Compound	Symmetry	System	Method	Remark	Result
Mg2Cd2SSe3	P3m1	+2% biaxial strain in the (11-20) plane	DFT (PBEsol)	without LO-TO splitting	highest-frequency Γ mode without LO–TO splitting 340 cm⁻¹
aluminium niobate	No. 119	biaxially strained by +2% in the (001) plane	M08-HX	-	computed bandgap energy 6.18 eV
NaSr2LaS4	No. 10	-	DFT (PBEsol)	-	mean atomic volume 25.6 Å³/atom
TaW5	No. 65	uniaxial strain ∥ [001]: -3.6%, transverse dimensions constant	SevenNet-l3i5 (machine-learned potential)	-	energy difference ΔE with respect to the unstrained lattice 29.69 meV/atom; uniaxial stress (+ tensile, − compressive) -16.88 GPa